Task: estimate the PBEsol result for randomly placed Al atoms on Y sites in YAl (space group Cmcm) (6.2 per 100 lattice sites, or 12% of the Y sites) (remark: even the perfect host changes shape in PBEsol, so it may not keep this structure; the lattice partly rebuilt itself on relaxing; a cell changed shape, which a film might not allow).
Answer: minimum Y–Y nearest-neighbor distance 3.19 Å, smallest separation between any yttrium atom and its nearest aluminum neighbour 2.90 Å and minimum Al–Al nearest-neighbor distance 2.56 Å